Computed values

## Y3NiRh2 (No. 123)
r²SCAN results
mean Y Bader volume: 14.9 Å^3
mean Ni Bader volume: 22.5 Å^3
mean Rh Bader volume: 25.5 Å^3

## Ho2O3 (holmium(III) oxide) (No. 12)
r²SCAN results
electron effective mass at 17° from [10−1]: 0.79 m₀
m_e*[010]: 1.2 m₀
electron effective mass at 10° from [101]: 1.5 m₀